First-principles data

[r2SCAN ΔSCF on r2SCAN+rVV10 geometries] ZnO(10-10) (wurtzite), hydroxylated, with 3.0 terminal OH/nm², 3.0 bridging OH/nm² and 3.0 H2O/nm², surface O atom (bonded to Zn, and to Ti of the adsorbate; accepting an H bond from O; 0.1 Å below the adsorbate-free surface's top heavy atom) beside the adsorbed product of the step O-H* + TiCl4 → O-TiCl3* + HCl, coverage 0.75 per nm² (remark: its lab check passed, but had no case like this; the product may have lower forms): O 1s core-level binding energy (CLBE, from the surface's pre-adsorption vacuum level, aligned to one measured peak) = 534.97 eV, O 1s core-level shift with respect to the substrate line = 0.01 eV, initial-state O 1s chemical shift referenced to the substrate signal = -0.16 eV, core-hole screening contribution to the O 1s BE shift relative to the substrate signal = 0.17 eV
[HSE06 ΔSCF on r2SCAN+rVV10 geometries] GaN(10-10) with one NH2 on each surface Ga atom and one H on each surface N atom, O atom (bonded to N of the surface) of reacted O3 (split into H2NO (with NH2 from the slab, with no bond to the surface) and O2 (on Ga)), coverage 1.01 per nm² (remark: its lab check passed, but had no case like this; other products may be lower; less sure, as electrons probably drifted into a level that the hole pulls down): O 1s core-level binding energy (CLBE, from the surface's pre-adsorption vacuum level, aligned to one measured peak) = 537.23 eV
[PBEsol ΔSCF on r2SCAN+rVV10 geometries] fluorinated monoclinic HfO2(-111) surface (18.3 F/nm²), surface O atom (bonded to 3 Hf; 3.2 Å below the adsorbate-free surface's top heavy atom; one of 2 alike) beside intact adsorbed Ta(NMe2)5, coverage 0.76 per nm² (remark: its lab check passed, but had no case like this; the surface is metastable, as it has a lower form; a bond of the surface opens): O 1s core-level binding energy (CLBE, from the surface's pre-adsorption vacuum level, aligned to one measured peak) = 537.58 eV, O 1s core-level shift with respect to the substrate line = -0.25 eV
[HSE06 ΔSCF on r2SCAN+rVV10 geometries] α-cristobalite SiO2(101) with 4.9 single silanols per nm², surface O atom (bonded to H and Si, and to Sc of the adsorbate; 0.2 Å above the adsorbate-free surface's top heavy atom) beside intact adsorbed Sc(MeCp)3, coverage 0.61 per nm² (remark: its lab check passed, but had no case like this; partly dissociated, with a bond stretched by over 18%): O 1s core-level binding energy (CLBE, from the surface's pre-adsorption vacuum level, aligned to one measured peak) = 538.84 eV, O 1s core-level shift with respect to the substrate line = 0.88 eV
[PBEsol ΔSCF on r2SCAN+rVV10 geometries] OH- and H-passivated Ge(100)-2×1 (one of each per dimer, OH lining one side of the row and H the other), surface O atom (bonded to Ge, and to Si of the adsorbate; 0.1 Å above the adsorbate-free surface's top heavy atom) beside the adsorbed product of the step O-H* + SiH2Cl2 → O-SiH2Cl* + HCl, coverage 0.78 per nm² (remark: its lab check passed, but had no case like this; the product may have lower forms): O 1s core-level binding energy (CLBE, from the surface's pre-adsorption vacuum level, aligned to one measured peak) = 535.90 eV
[HSE06 ΔSCF on r2SCAN+rVV10 geometries] hydroxylated α-Al2O3(1-102) substrate with 4.1 × 10¹⁴ terminal and 4.1 × 10¹⁴ bridging OH groups per cm², surface O atom (bonded to 2 H and Al; donating 2 H bonds to O; level with the adsorbate-free surface's top heavy atom) beside reacted H2S (split into SH (on Al) and H (on O)), coverage 0.82 per nm² (remark: its lab check passed, but had no case like this; other products may be lower): O 1s core-level binding energy (CLBE, from the surface's pre-adsorption vacuum level, aligned to one measured peak) = 538.03 eV, O 1s core-level shift with respect to the substrate line = 2.27 eV
[PBEsol ΔSCF on r2SCAN+rVV10 geometries] hydroxylated anatase TiO2(001) surface (4.7 terminal OH/nm²), O atom (bonded to C and Si, and to Ti of the surface; one of 2 alike) of intact adsorbed Si(nPr)(OMe)3, coverage 0.78 per nm² (remark: its lab check passed, but had no case like this; the real surface's full reconstruction is left out): O 1s core-level binding energy (CLBE, from the surface's pre-adsorption vacuum level, aligned to one measured peak) = 537.67 eV, O 1s core-level shift with respect to the substrate line = 1.98 eV
[PBEsol ΔSCF on r2SCAN geometries] amorphous HfO2 between TiN(001) electrodes, added O atom (bonded to 6 Ti at 2.17 to 2.21 Å; 4.2 Å into the electrode from the electrode's outer plane) at O on N's site (4.2 Å into the electrode from the electrode's outer plane) in a stack (remark: atoms' shifts narrowly missed their lab check; one small model of the interface; the stack has a lower, rebuilt form): Fermi-level-referenced O 1s binding energy (calibrated with one measured line) = 531.44 eV
[r2SCAN ΔSCF on r2SCAN+rVV10 geometries] hydroxylated β-Ga2O3(010), with 5.8 terminal OH and 5.8 bridging OH per nm², surface O atom (bonded to 2 Ga, and to Zr of the adsorbate; 1.6 Å below the adsorbate-free surface's top heavy atom) beside the adsorbed product of the step O-H* + ZrCp(NMe2)3 → O-Zr(C5H5)(NMe2)2* + HNMe2, coverage 0.73 per nm² (remark: its lab check passed, but had no case like this; the product may have lower forms): O 1s core-level binding energy (CLBE, from the surface's pre-adsorption vacuum level, aligned to one measured peak) = 535.07 eV, O 1s core-level shift with respect to the substrate line = -0.66 eV, initial-state O 1s chemical shift referenced to the substrate signal = -0.47 eV, core-hole screening contribution to the O 1s BE shift relative to the substrate signal = -0.19 eV
[PBEsol ΔSCF on r2SCAN geometries] o-phase Hf0.5Zr0.5O2 with W(001) top and bottom electrodes and 6.0 added O per nm², O atom (bonded to 2 Zr at 2.06 to 2.49 Å and 2 Hf at 2.16 to 2.23 Å; 2.3 Å from the defect's centre; 4.3 Å into the orthorhombic Hf0.5Zr0.5O2 from the electrode's outer plane that the polarization points towards) at an O vacancy (2.1 Å into the orthorhombic Hf0.5Zr0.5O2 from the electrode's outer plane that the polarization points towards) in a stack (remark: atoms' shifts narrowly missed their lab check; one small model of the interface; the stack has a lower, rebuilt form; the oxide's binding energies are probably too high): Fermi-level-referenced O 1s binding energy (calibrated with one measured line) = 531.29 eV
[r2SCAN ΔSCF on r2SCAN+rVV10 geometries] hydroxylated monoclinic ZrO2(-111), with 4.5 bridging OH per nm², surface O atom (bonded to H and Zr, and to Hf of the adsorbate; 0.9 Å above the adsorbate-free surface's top heavy atom) beside intact adsorbed HfBr4, coverage 0.75 per nm² (remark: its lab check passed, but had no case like this; a bond of the surface opens): O 1s core-level binding energy (CLBE, from the surface's pre-adsorption vacuum level, aligned to one measured peak) = 536.51 eV, O 1s core-level shift with respect to the substrate line = 1.85 eV, initial-state O 1s chemical shift referenced to the substrate signal = 0.81 eV, core-hole screening contribution to the O 1s BE shift relative to the substrate signal = 1.04 eV